Sn7Si (tin silicide) (R3m, rhombohedral), -0.75% isotropic strain within the (11-20) plane by HSEsol → calculated band gap 0.00 eV
YCu2Al (R-3m) by PET-MAD-S 1.6 (machine-learned potential) → volume 17.5 Å³ per atom
Ti6C3N2 (C2/m) by hybrid DFT (HSE06) → calculated band gap 0.00 eV
Y3AuAl3Si2 (yttrium gold aluminum silicide) (P-62m, hexagonal) by DFT-LDA → volume 18.9 Å³ per atom
Zn4SSeTe2 (Cm), -3% uniaxial strain along [010] by DFT (PBEsol) → calculated smallest direct gap 0.213 eV
Sc4GaAl3N8 (R3m) by hybrid DFT (HSE06) → calculated smallest direct gap 2.187 eV, hole mass (harmonic mean over directions) 0.536 m_e
Ni-Au-Sn compound Ni2AuSn2 (P3m1, trigonal), external pressure of 12 GPa by HSE12 → density of states within about 0.2 eV of the Fermi level 0.249 states/eV per atom
PbMg2S2Se (Cmc21) by DFT (r2SCAN) → hole mass (harmonic mean over directions) 1.365 m_e
P1 Sb1 Ti2 (P63/mmc, hexagonal) by rSCAN → formation energy -1.03 eV per atom
ilmenite-type NaMnCl3, +3% isotropic strain within the (11-20) plane by optB86b-vdW → largest spin moment on one atom 4.443 μB
Ag1 Cu1 S4 Si1 Zn1 (I-4, tetragonal) by DFT (r2SCAN) → lowest optical phonon at the zone centre (negative if imaginary) 61.61 cm⁻¹
Al1 B2 N3 (I-4m2, tetragonal), +1.5% isotropic strain within the (110) plane by DFT (r2SCAN) → volume 7.4 Å³ per atom